Calculated properties

DFT-r2SCAN gives H incorporated on the O sublattice in sapphire (aluminium oxide) (charge -2, 1 unpaired electron, H relaxed off the site, like an interstitial beside a vacancy) an off-center displacement of H of 1.25 angstrom.